DFT results

Calculations on the band of the umbrella of CH3 bonded to Si (3 modes per cell) at the reacting site after the step O-H* + SiMe3(NMe2) → O-SiMe3* + HNMe2 on dehydrated amorphous SiO2 with strained, exposed Si and a free OH density of 1.4 nm⁻² (1.5 nm² surface cell) with rev-vdW-DF2 (remark: not checked against measurements; one small patch, and a learned potential made the glass; the product may have lower forms) yield an infrared intensity (per cell, field normal to the surface) of 27 km/mol.
With rev-vdW-DF2, we obtain for the band of the Si-H stretch of SiH bonded to three Si (12 modes per cell) on H-terminated Si(110) (one H per surface Si atom) (1.3 nm² surface cell) (remark: not checked against measurements) an infrared intensity (per cell, field normal to the surface) of 110 km/mol.